DFT results

According to r2SCAN+rVV10, La3Mg2Sb6 [C2/m] has a calculated band gap in the presence of spin-orbit coupling of 0.00 eV. According to hybrid DFT (HSE06), orthorhombic Ag2AuBi [Cmcm] has a calculated band gap in the presence of spin-orbit coupling of 0.00 eV. According to DFT (r2SCAN), cubic MgHfNiPt [F-43m] has a calculated band gap in the presence of spin-orbit coupling of 0.00 eV. According to DFT (r2SCAN), Pd5Pt5Au2 [P-1] has a calculated band gap in the presence of spin-orbit coupling of 0.00 eV. At the DFT (r2SCAN) level, orthorhombic YPtGa4 [Cmcm] shows a calculated band gap in the presence of spin-orbit coupling of 0.00 eV. According to DFT (r2SCAN), orthorhombic V3PtN [Pmmm] has a calculated band gap in the presence of spin-orbit coupling of 0.00 eV. At the DFT (r2SCAN) level, RbKTl2Pb2 [P4mm] shows a calculated band gap in the presence of spin-orbit coupling of 0.00 eV. According to DFT (r2SCAN), La2ScIr4Ga3 [P-4m2] has a calculated band gap in the presence of spin-orbit coupling of 0.00 eV.